r2SCAN predicts that CsSc5S8 (C2/m) has an energy required to release solid S of 2.31 eV atom⁻¹ and a mass of sulfur liberated in step 1 relative to initial sample mass of 3.7 %.
r2SCAN predicts that Lu3Rb2S4Sb (No. 166) has an energy required to release solid S of 4.16 eV atom⁻¹ and a mass of sulfur liberated in step 1 relative to initial sample mass of 4.5 %.
r2SCAN gives CuAu-ordered CuGaS2 an energy required to release solid S of 1.25 eV atom⁻¹ and a mass of sulfur liberated in step 1 relative to initial sample mass of 21.7 %.
r2SCAN predicts that LiSc5S8 (C2/m) (remark: the crystal is unstable) has an energy required to release solid S of 1.26 eV atom⁻¹.
rev-vdW-DF2 predicts that HfLi2S3 (No. 11) (remark: the crystal is unstable) has an energy required to release solid S of 2.03 eV atom⁻¹.
r2SCAN gives chalcopyrite CuInS2 (I-42d) an energy required to release solid S of 1.16 eV atom⁻¹ and a mass of sulfur liberated in step 1 relative to initial sample mass of 13.2 %.
r2SCAN+rVV10 predicts that AcLuS3 (No. 63) (remark: the crystal is unstable) has an energy required to release solid S of 3.54 eV atom⁻¹.